Calculated properties

LAK on r2SCAN geometries run on amorphous InGaZnO4, In atom (bonded to 6 O and 1 H; to 6 O without the defect; 2.25 Å from the defect) at an O vacancy holding one H (charge +1; as H on metal; the missing O was bonded to 1 In, 1 Ga and 2 Zn; nearest metals Ga at 2.0 Å, Zn at 2.2 Å, Zn at 2.4 Å, In at 3.0 Å and Ga at 3.1 Å) (remark: such values missed their lab check, which had only other elements; a learned potential made the glass) finished: quadrupole coupling C_Q of ¹¹⁵In = 146 MHz